crystal	space group	case	method	remark	isotropic component of the ¹⁷⁷Hf hyperfine tensor [MHz]	¹⁷⁷Hf anisotropic hyperfine parameter b (A∥ = a + 2b) [MHz]
monoclinic HfO2	P21/c	Mg on Hf's site next to Ta on Hf's site, charge 0, spin 1/2, about C1 symmetry, nucleus: Hf with 7 O at 2.03 to 2.21 Å, 2.17 Å from the atom with the most spin	r2SCAN on HSE06 geometries	this charge is never the stable one; the isotropic part lacks core polarization	-19.2	-0.81
zircon-type HfSiO<sub>4</sub>	-	Si-on-Hf antisite complexed with the H interstitial (Si<sub>Hf</sub>–H<sub>i</sub>), charge +2, spin 1/2, about C1 symmetry, nucleus: Hf with 8 O at 2.05 to 2.56 Å, 2.15 Å from the atom with the most spin	r2SCAN on HSE06 geometries	the isotropic part lacks core polarization	-15.0	0.53
ZrHfO<sub>4</sub>	Pc	C dopant on an O site complexed with a Sc dopant on a Hf site (CO–ScHf), polar orthorhombic phase, Hf and Zr in alternate (001) planes, charge +2, spin 1/2, on the O site with 1 Hf and 2 Zr at a mean 2.11 Å, about C1 symmetry, nucleus: Hf with 7 O at 2.02 to 2.30 Å and 1 C at 2.66 Å, 2.66 Å from the atom with the most spin	PBEsol on HSE06 geometries	the isotropic part lacks core polarization	8.72	0.45
alpha-quartz SiO2	P3221	Hf on Si's site next to Sn on Si's site, charge -1, spin 1/2, about C1 symmetry, nucleus: Hf with 4 O at 1.87 to 1.94 Å, part of the defect, 3.49 Å from the atom with the most spin	DD-PBE0 on HSE06 geometries	a lower, rearranged state exists; the isotropic part lacks core polarization	5.87	0.19